LDA predicts that substitutional Pb on the Fe site (PbFe) in tetragonal Fe2B (1 out of 16) has a density of states within about 0.4 eV of the Fermi energy of 0.965 states/eV per atom, an electron spin polarization in an energy window around EF of -17.14 %, a net μ_spin per cell of 24.19 Bohr magnetons and a highest spin magnetic moment among all atomic sites of 1.962 Bohr magnetons.

HSE06 gives the (110) surface of Li2O in Fm-3m (14.6 Å film) a calculated direct band gap of 4.784 eV.

HSE06 gives the (001) YGe surface in I41/amd, tetragonal (slab thickness = 21.3 Å) a density of states within about 0.2 eV of the Fermi energy of 0.563 states/eV per atom.

optB88-vdW predicts that a neutral Ge vacancy (4-fold site) in LaIr2Ge2 in P4/nmm (30-atom cell) has a density of states within about 0.4 eV of the Fermi energy of 0.553 states/eV per atom.